First-principles data

LiNa3H4 in Pm-3m / PW91 / hole mass (harmonic mean over directions): 1.041 m_e / shear modulus (Hill average): 21.93 GPa / Young's modulus (Hill average): 51.15 GPa / highest zone-centre vibration of the computed cell: 905.6 cm⁻¹ / Poisson's ratio (Hill average): 0.166 / longitudinal speed of sound in a polycrystal: 6.539 km/s
Sn2Ge2S3Te in Pm, atomically thin sheet, 2 ML / rev-vdW-DF2 (remark: doubtful: the gap is so narrow that the bands may be inverted) / hole mass (harmonic mean over directions): 0.361 m_e
Sn2HfS6 in C2/m / r²SCAN / hole mass (harmonic mean over directions): 0.566 m_e
NaLi3Nb4O12 in C2 / PBEsol (remark: doubtful) / hole mass (harmonic mean over directions): 3.104 m_e
In2AlScO6 in R3 / PBE / hole mass (harmonic mean over directions): 1.541 m_e
SnTiPbBaO6 in Imm2 / vdW-DF (remark: doubtful) / hole mass (harmonic mean over directions): 1.518 m_e
PbGe2Si9C12 in P3m1 / GFN1-xTB (tight binding) (remark: doubtful) / hole mass (harmonic mean over directions): 1.119 m_e
ZrSn3Se8 in P-3m1 / r2SCAN+D3(BJ) / hole mass (harmonic mean over directions): 0.354 m_e
CdMg5Te5Se in P31m / PBE / hole mass (harmonic mean over directions): 0.488 m_e / energy of mixing from Cd6Te5Se and Mg6Te5Se in the P31m structure: 4.507 meV/atom
BiSbSeTe2 in R3m, atomically thin sheet, number of layers: 1 / PBE+D3(BJ) / hole mass (harmonic mean over directions): 0.284 m_e
Sc3Al2N5 in C2/m / LDA / hole mass (harmonic mean over directions): 0.424 m_e
Hf2ZrSr3O9 in Cmmm / r²SCAN (remark: doubtful) / hole mass (harmonic mean over directions): 1.257 m_e